Calculations on Ti3MoIn2 (space group P4/mmm, No. 123) with DFT-r2SCAN yield a resistivity from phonons at 300 K (in the basal plane) of 81.12 μΩ cm, an electron-phonon coupling constant λ of 0.641 and an electrons' mean free path at 300 K of 3.673 nm.